Computed values

optB88-vdW//rev-vdW-DF2 predicts that the heterogeneous reaction Mo(PF3)6(gas) + Si2H6(gas) → MoSi2(solid) + 6 PF3(gas) + 3 H2(gas) (remark: this method missed its lab check, putting depositions too far uphill) has a reaction free energy at 200 °C with each gas at 1 bar of -3.75 eV, a reaction free energy at 300 °C with each gas at 1 bar of -4.76 eV and a reaction free energy at 400 °C with each gas at 1 bar of -5.76 eV.